First-principles data

With HSE06, we obtain for N_i in diamond cubic Si (charge 0, spin 1/2, about Cs symmetry, nucleus: Si with 4 Si at 2.29 to 2.36 Å, 2.29 Å from the atom with the most spin, mean of 2 alike) a local spin population from Voronoi analysis of 0.028 electrons, a Ns↑ − Ns↓ in the atom's PAW sphere of 0.001 electrons and a d-orbital spin population in the atom's PAW sphere of 0.005 electrons.

With r2SCAN on HSE06 geometries, we obtain for Si_i in 4H-SiC (space group P63mc, No. 186) (4H polytype, charge +3, spin 1/2, about C3v symmetry, nucleus: C with 4 Si at 1.81 to 1.90 Å, 3.64 Å from the atom with the most spin, mean of 3 alike) (remark: this charge is never the stable one) a local spin population from Voronoi analysis of 0.004 electrons.